Formula & System & Method & Remark & Stable charge state q at E$_F$ = E$_V$ (Al$_{0.25}$Ga$_{0.75}$N) [e] & Stable charge state for the Fermi level at the Al$_{0.25}$Ga$_{0.75}$N conduction band minimum [e] \\
\hline
Al$_2$O$_3$/Al$_{0.25}$Ga$_{0.75}$N(0001) with N_O near the interface & 2.8 Å inside the a-Al$_2$O$_3$ layer, measured from interface 1 with the Ga-face (0001) of Al$_{0.25}$Ga$_{0.75}$N, site bonded to 4 Al atoms & hybrid DFT (HSE06) & one site in one model; shallow levels aren't counted; includes a wider rearrangement of the stack; a more oxidized form may be more stable; its depth differs with its charge & 3 & -1 \\